DFT results

Calculations on BiSb (F-43m) with rSCAN yield a density of electronic states g(E) within roughly 0.2 eV on either side of the Fermi level of 0.471 states/eV per atom, a mean Fermi velocity ⟨v_F⟩ of 5.482 10⁵ m/s and an energy difference ΔE with respect to the R3m phase of 286.5 meV atom⁻¹.

Calculations on BaCaCu2O4 (Amm2) (on the lattice of BaSrCu2O4) with DFT-PBE yield a density of electronic states g(E) within roughly 0.2 eV on either side of the Fermi level of 0.193 states/eV per atom.

With DFT-PBEsol, we obtain for ordered Sn0.3Ge0.3Si0.4 (Imm2, no. 44) ((001) plane strained biaxially by +1.5%) a density of electronic states g(E) within roughly 0.2 eV on either side of the Fermi level of 0.069 states/eV per atom, a strain energy of 3.670 meV atom⁻¹ and an average in-plane normal stress (+ tensile, − compressive) of 1.539 GPa.

Calculations on Mg2Co3Pd3C2 (P-4m2, no. 115) (at the lattice parameters of Mg2Co3Ni3C2) with DFT-PBEsol yield a density of electronic states g(E) within roughly 0.2 eV on either side of the Fermi level of 0.442 states/eV per atom.

Calculations on In2NAs (P3m1) with DFT-PBE yield a density of electronic states g(E) within roughly 0.2 eV on either side of the Fermi level of 0.194 states/eV per atom.

With DFT-PBEsol, we obtain for MoRu (P4/mmm, no. 123) (at the lattice parameters of NbRu) a density of electronic states g(E) within roughly 0.2 eV on either side of the Fermi level of 1.622 states/eV per atom and a mean Fermi velocity ⟨v_F⟩ of 3.947 10⁵ m/s.

With DFT (LDA), we obtain for 1T-TaS2 (uniaxial ε_[1-100] = +1%, ε_⊥ = 0) a density of electronic states g(E) within roughly 0.2 eV on either side of the Fermi level of 0.489 states/eV per atom, a mean Fermi velocity ⟨v_F⟩ of 5.388 10⁵ m/s, a strain energy of 1.196 meV atom⁻¹ and a uniaxial stress (+ tensile, − compressive) of 1.869 GPa.

With PBE+D3(BJ), we obtain for ZrVSe2Te2 (Pm, no. 6) ([010]–[001] shear strain: +4.5%) a density of electronic states g(E) within roughly 0.2 eV on either side of the Fermi level of 0.524 states/eV per atom, a spin polarization ratio near the Fermi energy of 56.49 %, a largest local spin magnetic moment μ_spin of 1.340 μB, a strain energy of 4.620 meV atom⁻¹ and a shear stress σ_s of 1.356 GPa.

With DFT-PBEsol, we obtain for MnFeAlSb (P21, no. 4) a density of electronic states g(E) within roughly 0.2 eV on either side of the Fermi level of 0.827 states/eV per atom, a spin polarization ratio near the Fermi energy of -44.77 % and a largest local spin magnetic moment μ_spin of 2.612 μB.

With DFT-PBEsol, we obtain for CoPdGe2 (P21, no. 4) a density of electronic states g(E) within roughly 0.2 eV on either side of the Fermi level of 0.505 states/eV per atom.

Calculations on TiCoMoAl (F-43m, no. 216) with DFT-PBEsol yield a density of electronic states g(E) within roughly 0.2 eV on either side of the Fermi level of 1.173 states/eV per atom, a spin polarization ratio near the Fermi energy of -9.52 % and a largest local spin magnetic moment μ_spin of 1.276 μB.

With WC, we obtain for RuPtMn2 (F-43m, no. 216) (at the lattice parameters of FePtMn2) (remark: doubtful) a density of electronic states g(E) within roughly 0.2 eV on either side of the Fermi level of 1.346 states/eV per atom, a mean Fermi velocity ⟨v_F⟩ of 2.575 10⁵ m/s, a spin polarization ratio near the Fermi energy of 8.52 % and a largest local spin magnetic moment μ_spin of 2.603 μB.

With vdW-DF-cx, we obtain for PtWSe2Te2 (Pm) a density of electronic states g(E) within roughly 0.2 eV on either side of the Fermi level of 0.459 states/eV per atom.

Calculations on Ir3Ga (Pm-3m, no. 221) with DFT-r2SCAN yield a density of electronic states g(E) within roughly 0.2 eV on either side of the Fermi level of 1.089 states/eV per atom and a mean Fermi velocity ⟨v_F⟩ of 3.086 10⁵ m/s.

Calculations on PdRu3GeSi3 (Pm, no. 6) with DFT-PBEsol yield a density of electronic states g(E) within roughly 0.2 eV on either side of the Fermi level of 0.489 states/eV per atom.

Calculations on TiGaSb (Fdd2) (+1.6% biaxial strain in the (010) plane) with DFT (LDA) yield a density of electronic states g(E) within roughly 0.2 eV on either side of the Fermi level of 0.369 states/eV per atom, a strain energy of 5.325 meV atom⁻¹ and an average in-plane normal stress (+ tensile, − compressive) of 3.002 GPa.

Calculations on AuCoIn2Sn6 (C2, no. 5) with DFT-PBEsol (remark: doubtful) yield a density of electronic states g(E) within roughly 0.2 eV on either side of the Fermi level of 0.456 states/eV per atom.

With DFT-PBE, we obtain for ordered W0.5Mo0.5 (Cmmm, no. 65) a density of electronic states g(E) within roughly 0.2 eV on either side of the Fermi level of 0.541 states/eV per atom and a mean Fermi velocity ⟨v_F⟩ of 7.521 10⁵ m/s.

With DFT-PBE, we obtain for AlB2-type YB2 a density of electronic states g(E) within roughly 0.2 eV on either side of the Fermi level of 0.323 states/eV per atom, a mean Fermi velocity ⟨v_F⟩ of 6.043 10⁵ m/s, a G_VRH of 154.0 GPa, a VRH Young's modulus of 352.6 GPa, an elastic modulus C11 of 366.9 GPa and an elastic modulus C12 of 49.94 GPa.

Calculations on ordered Cs0.5K0.5 (Pm-3m, no. 221) ((001) plane strained biaxially by -1%) with LAK yield a density of electronic states g(E) within roughly 0.2 eV on either side of the Fermi level of 0.895 states/eV per atom, a mean Fermi velocity ⟨v_F⟩ of 4.731 10⁵ m/s, a strain energy of -0.021 meV atom⁻¹ and an average in-plane normal stress (+ tensile, − compressive) of 0.005 GPa.

With DFT-PBEsol, we obtain for Si5C3Ge2 (I-4m2, no. 119) ((001) plane strained biaxially by -1.6%) a density of electronic states g(E) within roughly 0.2 eV on either side of the Fermi level of 0.234 states/eV per atom and an average in-plane normal stress (+ tensile, − compressive) of -3.431 GPa.

With AM05, we obtain for VNbO4 (Cmmm, no. 65) ((100) plane strained biaxially by -1%) a density of electronic states g(E) within roughly 0.2 eV on either side of the Fermi level of 0.579 states/eV per atom, a spin polarization ratio near the Fermi energy of 83.19 % and a largest local spin magnetic moment μ_spin of 1.501 μB.

With r2SCAN+SOC, we obtain for PtPbSeTe (P4/mmm, no. 123) a density of electronic states g(E) within roughly 0.2 eV on either side of the Fermi level of 0.445 states/eV per atom.

With DFT-PBE, we obtain for Sn4SiC3 (P3m1, no. 156) a density of electronic states g(E) within roughly 0.2 eV on either side of the Fermi level of 0.326 states/eV per atom.